## wurtzite Al₀.₆₇Sc₀.₃₃N with 16.7% Ga on the cation sublattice, film orientation (0001), -2% biaxial strain, Al₂₄Sc₁₆Ga₈N₄₈ simulation cell, one quasi-random structure
r2SCAN+rVV10 results
remark: not checked against measurements
unit-cell parameter a: 3.204 Å
c lattice parameter: 5.164 Å

## wurtzite ZnO with 8.33% Ca on the cation sublattice, film orientation (0001), 0% biaxial strain, Zn₄₄Ca₄O₄₈ simulation cell, one quasi-random structure
PBEsol results
remark: not checked against measurements
unit-cell parameter a: 3.272 Å
c lattice parameter: 5.230 Å